- amorphous InGaZnO4, O atom (bonded to 2 Ga and 1 Zn; 2.71 Å from the defect) at an O vacancy (charge 0; the missing O was bonded to 1 Ga and 3 Zn; nearest metals Ga at 1.5 Å, Zn at 1.5 Å, Zn at 2.6 Å, Zn at 2.7 Å and Ga at 3.6 Å): DFT (r2SCAN) (remark: such values missed their lab check; a learned potential made the glass) quadrupole coupling C_Q of ¹⁷O 5.76 MHz, field-gradient asymmetry η 0.28